Simulation summary

Task: estimate the r²SCAN result for LaRu2Ga2C (lanthanum ruthenium gallium carbide) in P4/mmm.
Answer: formation energy -0.5 eV/atom